DFT results

B3 MgSe, free holes / PBEsol on HSE06 bands with spin–orbit coupling / density of states mass of all valleys at 300 K 2.1 m_e / effective density of states at 300 K 7.9 ×10¹⁹ per cm³ / modelled Seebeck coefficient at 1e18 per cm3 at 300 K 540 μV/K / modelled highest power factor at 300 K 5.8 μW/(cm K²) / electronic permittivity 4.20 / static permittivity 6.7
C13H14Cl2CoN2 (space group Imm2, No. 44) / r2SCAN+rVV10 / rms displacement along one axis at 0 K (N) 0.069 Å / rms displacement along one axis at 0 K (H) 0.140 Å / rms displacement along one axis at 0 K (Co) 0.055 Å / rms displacement along one axis at 0 K (C) 0.068 Å / rms displacement along one axis at 0 K (Cl) 0.068 Å
α-KErW2O8, for T = 300 K / r2SCAN meta-GGA / lattice thermal conductivity 2.6 W/(m K) / isotopically pure lattice thermal conductivity 2.6 W/(m K) / lattice thermal conductivity in 100 nm grains 2.1 W/(m K) / lattice thermal diffusivity 1.1 mm²/s / isochoric heat capacity 2.42 MJ/(m³ K) / heat capacity weighted anharmonic linewidth percent of frequency 2.0
orthorhombic Ag3Sn / r2SCAN meta-GGA / plasma energy (a) 7.1 eV / plasma energy (b) 6.4 eV / plasma energy (c) 6.2 eV
C12H24INaO6 (space group R-3, No. 148) / r2SCAN+rVV10 and r2SCAN / strongest infrared line 1110 cm-1 / strongest infrared line's intensity 516 km/mol / total infrared intensity 3699 km/mol / highest polar longitudinal frequency 3118 cm-1
BaYAuSe3 (space group Cmcm, No. 63) / r2SCAN+rVV10 / nearest neighbours (Au–Se) 2.58 Å / nearest neighbours (Y–Se) 2.89 Å / nearest neighbours (Ba–Se) 3.23 Å
CoO2 (space group C2/m, No. 12) / r2SCAN+U+rVV10 / highest phonon frequency 715 cm-1 / highest longitudinal phonon frequency at gamma 715 cm-1 / mean phonon frequency 455 cm-1 / Debye temperature of the mean phonon frequency 874 K / widest phonon gap 0 cm-1 / zero point energy 84.7 meV/atom
CaAgFeF6 (space group P42nm, No. 102) / r2SCAN+U and HSE06 / strongest infrared line 433 cm-1 / strongest infrared line's intensity 718 km/mol / total infrared intensity 2693 km/mol / highest polar longitudinal frequency 559 cm-1